Computed values

Task: estimate the optB88-vdW//rev-vdW-DF2 result for the surface reaction Al(iPr-amd)Cl2(a) → AlCl2(a) + iPr-amd(a) on a slab of Al-terminated Ni2Al3(10-11) (iPr-amd: N,N'-diisopropylacetamidinate) (remark: this method puts whole depositions too far uphill).
Answer: reaction energy (each species adsorbed separately) -0.43 eV

Task: estimate the rev-vdW-DF2 result for the reaction SiBrCH3* → CH3* + SiBr* on Si/Ti-terminated C54-TiSi2(131) (axes a < b < c) (remark: not checked against measurements).
Answer: reaction energy (each species adsorbed separately) 0.50 eV

Task: estimate the HSE06-D3(BJ)//r2SCAN+rVV10 result for the etch step *OH + *OH → *O + H2O(g) (H2O forming from OH and a neighbouring OH; once the site has reacted with 2 HBr) on adsorbate-free bixbyite Y2O3(111) (1.94 nm² cell) (remark: not checked against measurements; the initial surface may have a lower form).
Answer: reaction energy (to the separated products) 3.45 eV and reaction energy (to the adsorbed products, before desorption) 2.13 eV

Q: What does r2SCAN+rVV10 give for the etch step *HfF5 + *O + HF(g) + H2O(g) → *HfF5-F + *O-H + H2O(g) (HF splitting its H-F bond over HfF5 and O, with H2O as the proton's relay) on a-HfO2 surface, F surface density 6.7 nm⁻² (at a site where one Hf atom starts bonded to F at 1.89, F at 2.06, F at 2.09, F at 2.15, F at 2.16, O at 1.96 Å, 1.19 nm² cell) (remark: not checked against measurements; an adsorbed atom ends beneath the surface; one patch of a glass that a learned potential made; one site of one small amorphous model; the surface is metastable, as it has a lower form)?
A: The reaction energy (from the separated reactants to the separated products, at the best site found) is -0.89 eV.

Q: What does r2SCAN+rVV10 give for the reaction NH2* → NH* + H* (ligand's decomposition on a metal; following NH3 → NH2* + H) on bare W(110) surface (1.13 nm² cell) (remark: not checked against measurements)?
A: The reaction energy is -1.08 eV and the reaction energy (to the product, at the best site found) is -1.14 eV.

Q: What does RPBE//rev-vdW-DF2 give for the decomposition of AlH(CH3)2* to Al(CH3)2* + H* over Al/Rh-terminated RhAl(110) in the presence of preadsorbed atomic fluorine (11.9 atoms/nm²) (1.01 nm² cell) (remark: this method puts whole depositions too far uphill; the surface itself rearranges; an adsorbed state may be short-lived; it may split as it lands; the layer rearranges into a lower form than its reference; the layer has a lower arrangement that the search missed; may include a further rebuilding of the surface)?
A: The reaction energy (each species adsorbed separately) is -0.84 eV.

Task: estimate the optB88-vdW//rev-vdW-DF2 result for the reaction CF3* → CF2* + F* on Rh(100) (remark: not checked against measurements).
Answer: reaction energy (each species adsorbed separately) -0.56 eV

Q: What does ωB97M-V//r2SCAN+rVV10 give for the etch step (*Si)2(*SiH)SiCl + Cl2(g) → (*Si)(*SiH)SiCl2 + *SiCl (Cl2 breaking the Si-Si back bond) on Si(100)-(2×1) slab fully H-capped at the dimers, one H per dimer atom (1.18 nm² cell) (remark: not checked against measurements)?
A: The reaction energy (from the separated reactants to the product) is -2.03 eV.

Task: estimate the ωB97M-V//r2SCAN+rVV10 result for the etch step *OH + *OH → *O + H2O(g) (H2O forming from OH and a neighbouring OH; once the site has reacted with 2 HBr) on ZrO2(001) (monoclinic phase, bare surface) (1.07 nm² cell) (remark: not checked against measurements; the initial surface may have a lower form; the surface is metastable, as it has a lower form).
Answer: reaction energy (to the separated products) 1.47 eV

Task: estimate the RPBE//rev-vdW-DF2 result for the surface reaction Si2H6(ads) → 2 SiH3(ads) on Ru(0001) with 1.9 preadsorbed acetylacetonate ligands per nm² (1.59 nm² cell, acac: acetylacetonate) (remark: not checked against measurements; an adsorbate has partly split; it may split as it lands; a bond is so stretched that an adsorbate may be little more than its pieces).
Answer: reaction energy (each species adsorbed separately) 0.04 eV

Task: estimate the rev-vdW-DF2 result for the reaction HI* → H* + I* on Al-terminated D023-ZrAl3(110) (remark: not checked against measurements).
Answer: reaction energy (each species adsorbed separately) -1.87 eV

Task: estimate the rev-vdW-DF2//r2SCAN+rVV10 result for the etch step *GaCl2 + *N + HF(g) + HF(g) → *GaCl2-F + *N-H + HF(g), where F is shared with Ga and Ga (HF splitting its H-F bond over GaCl2 and N, with a second HF as the proton's relay) on GaN(0001) with Cl at three quarters of a monolayer relative to the top Ga layer (1.05 nm² cell) (remark: not checked against measurements; other bonds change too; the polar slab has an unscreened field; the product isn't quite the equation's).
Answer: reaction energy (from the separated reactants to the separated products) 0.79 eV and reaction energy (from the separated reactants to the adsorbed products, before desorption) 0.71 eV

Task: estimate the PBE0-D3(BJ) on r2SCAN+rVV10 geometries result for the reaction Sn-O + H2O → Sn-OH + H-O of one molecule with one Sn-O bond in amorphous-phase ZnSnO3 (lowest found in a search over such bonds) (remark: the same calculation in r2SCAN+rVV10 missed its lab check on reaction energies; a learned potential made the glass; the search is unsure in glasses with a metal; the attacked bond doesn't fully break).
Answer: reaction energy (from the free gas and the empty glass, negative if favourable) -0.15 eV

Task: estimate the optB88-vdW//rev-vdW-DF2 result for the reaction CH3CCH* + O* → CH2CCH* + OH* on the Ir(100) surface (remark: not checked against measurements).
Answer: reaction energy (each species adsorbed separately) -0.13 eV

Q: What does optB88-vdW//rev-vdW-DF2 give for the reaction AlH(CH3)2* → Al(CH3)2* + H* on Al-terminated RuAl(100) precovered with 1.9 tmm per nm² (1.07 nm² cell, tmm: trimethylenemethane) (remark: this method puts whole depositions too far uphill)?
A: The reaction energy (each species adsorbed separately) is 0.73 eV.

Task: estimate the rev-vdW-DF2 on r2SCAN+rVV10 geometries result for the reaction La-O + H2O → La-OH + H-O of one molecule with one La-O bond in amorphous-phase La2O3 (at one 2.35 Å bond picked as typical, with the attacked La bonded to 6 O, and the leaving O to 4 La at angles of 92°, 100° and 159° to the bond) (remark: the same calculation in r2SCAN+rVV10 missed its lab check on reaction energies; a learned potential made the glass; other bonds change too; the search is unsure in glasses with a metal; the molecule splits at another bond first; the attacked bond doesn't fully break).
Answer: reaction energy (from the free gas and the empty glass, negative if favourable) -1.51 eV

Q: What does HSE06-D3(BJ)//r2SCAN+rVV10 give for the reaction PH* → P* + H* (decomposition of an adsorbed fragment; the group's H moves to a surface Ge atom that is bonded to its site) bridging neighbouring atoms of two dimers in one row (Ge and Ge) on clean Ge(001)-(2×1) apart from the reaction site (2.56 nm² cell) (remark: not checked against measurements; other bonds change too; the surface rearranged as it relaxed)?
A: The reaction energy is 0.16 eV.

Task: estimate the r2SCAN+rVV10 result for the etch step (*Ge)2(*SiH)Ge• + Br2(g) → (*Ge)2(*SiH)GeBr + Br(g) (the dangling bond taking Br from Br2) on Si0.5Ge0.5(100)-(2×1), with one H on each dimer atom (1.22 nm² cell) (remark: not checked against measurements; one random arrangement of the alloy; other bonds change too; the by-product is still bonded; without the halogen atom's spin-orbit coupling).
Answer: reaction energy (from the separated reactants to the adsorbed products, before desorption) -2.19 eV

Q: What does r2SCAN+rVV10 give for the etch step (*N)SiF3 + SF4(g) → *N(SF3) + SiF4(g) (SF4 breaking the last Si-N back bond; once the site has reacted with 2 HF; the site also has a dative bond) on (0001) surface of β-Si3N4 terminated by NH2 (6.0 nm⁻²) and NH (6.0 nm⁻²) (1.50 nm² cell) (remark: not checked against measurements; other bonds change too; the reference surface relaxed to a lower form)?
A: The reaction energy (from the separated reactants to the separated products) is 0.48 eV and the reaction energy (from the separated reactants to the adsorbed products, before desorption) is 0.13 eV.

Q: What does rev-vdW-DF2 give for Ni(CO)2(ads) → Ni(CO)(ads) + CO(ads) on NiAl(100) with Al termination (remark: this method puts whole depositions too far uphill)?
A: The reaction energy (each species adsorbed separately) is -0.27 eV.

Task: estimate the r2SCAN+rVV10//rev-vdW-DF2 result for the reaction PtO(CH2CHCH2)* → Pt(CH2CHCH2)* + O* on Pt(111) (remark: this method puts whole depositions too far uphill).
Answer: reaction energy (each species adsorbed separately) -0.60 eV

Q: What does r2SCAN+rVV10//rev-vdW-DF2 give for the reaction CH3OH* → CH2OH* + H* on Mo(321) precovered with 6.3 Br per nm² (1.11 nm² cell) (remark: not checked against measurements; the layer rearranges into a higher form than its reference, and a lower one may exist)?
A: The reaction energy (each species adsorbed separately) is 0.01 eV.

Task: estimate the optB88-vdW//rev-vdW-DF2 result for the reaction Ni(CH3C(O)CHC(CH2)O)* → Ni* + CH3C(O)CHC(CH2)O* on Ni/Si-terminated NiSi(010) (axes b < a < c) (remark: this method puts whole depositions too far uphill).
Answer: reaction energy (each species adsorbed separately) -0.87 eV

Task: estimate the HSE06-D3(BJ)//r2SCAN+rVV10 result for the reaction OH* → O* + H* (decomposition of an adsorbed fragment; the group's H moves to a surface N atom that is three or more bonds from its site, and its O atom bonds to a surface In atom that is two bonds from its site) at two bonded surface atoms (In-OH and N-H) on otherwise unpassivated InN(11-20) surface (1.40 nm² cell) (remark: not checked against measurements; the reference surface relaxed to a lower form).
Answer: reaction energy 0.64 eV

Task: estimate the PBE0-D3(BJ) on r2SCAN+rVV10 geometries result for the reaction Si-O + HF → Si-F + H-O of one molecule with one Si-O bond in amorphous Na2Si2O5 (at one 1.57 Å bond picked for a low transition state, with the attacked Si bonded to 4 O, and the leaving O to 1 Si and 3 Na at angles of 99°, 101° and 116° to the bond) (remark: the same calculation in r2SCAN+rVV10 missed its lab check on reaction energies; a learned potential made the glass; other bonds change too; the search is unsure in glasses with a metal; the molecule falls apart with no barrier; the attacked bond doesn't fully break).
Answer: reaction energy (from the free gas and the empty glass, negative if favourable) -0.86 eV

Q: What does rev-vdW-DF2 give for the Si2H6* → SiH3SiH2* + H* step on a CoSi(100) slab with Co/Si termination and 3.2 Me-amd per nm² already adsorbed (1.56 nm² cell, Me-amd: N,N'-dimethylacetamidinate) (remark: not checked against measurements; it may split as it lands; the layer rearranges into a lower form than its reference; the layer has a lower arrangement that the search missed)?
A: The reaction energy (each species adsorbed separately) is -0.03 eV.

Task: estimate the rev-vdW-DF2 result for the reaction AlI* → Al* + I* on Al-terminated Al3Ta(110) precovered with 17.2 Al per nm² (1.4 nm² cell) (remark: this method puts whole depositions too far uphill).
Answer: reaction energy (each species adsorbed separately) 0.09 eV

Q: What does RPBE//rev-vdW-DF2 give for the reaction AlH(iPr-amd)* → AlH* + iPr-amd* on Al/Cu-terminated η2-CuAl(001) (axes b < c < a) (iPr-amd: N,N'-diisopropylacetamidinate) (remark: this method puts whole depositions too far uphill)?
A: The reaction energy (each species adsorbed separately) is -0.37 eV.

Q: What does rev-vdW-DF2//r2SCAN+rVV10 give for the ligand transfer F* + Al(C2H5)3 → C2H5* + AlF(C2H5)2, which hands C2H5 to a top Al atom (originally bonded to 6 F) on sixfold-coordinated site on the α-AlF3 (01-12) surface (1.92 nm² cell) (remark: not checked against measurements; the product has a lower form)?
A: The reaction energy (from the separated reactants to the separated products) is 0.84 eV and the desorption energy of the gaseous product is 2.03 eV.

Task: estimate the optB88-vdW//rev-vdW-DF2 result for the reaction Mo((CH3)3CN)2* → Mo((CH3)3CN)* + (CH3)3CN* on Mo/N-terminated β-Mo2N(001) (remark: this method puts whole depositions too far uphill; the program warned about an electronic state).
Answer: reaction energy (each species adsorbed separately) 1.23 eV

Task: estimate the rev-vdW-DF2 result for the surface reaction SiH2Cl2(a) → SiH2Cl(a) + Cl(a) on the Si termination of TaSi2(10-12) in the presence of 11.8 preadsorbed Si atoms per nm² (1.53 nm² cell) (remark: not checked against measurements).
Answer: reaction energy (each species adsorbed separately) -1.03 eV

Q: What does rev-vdW-DF2 on r2SCAN+rVV10 geometries give for the reaction Si-H + H2 → Si-H + H2 of one molecule with one Si-H bond in amorphous SiCN:H dielectric whose H atomic fraction is 21% (represented by Si46N32C26H28) (at one 1.49 Å bond picked as typical, with the attacked Si bonded to 1 H, 2 N and 1 C, and the leaving H to 1 Si) (remark: the same calculation in r2SCAN+rVV10 missed its lab check on reaction energies; the glass is a bond-switching model; this glass's gap and easiest reactions may be those of defects; an exchange, so it measures only a rearrangement of the glass)?
A: The reaction energy (from the free gas and the empty glass, with the by-product removed to the gas, negative if favourable) is 0.00 eV.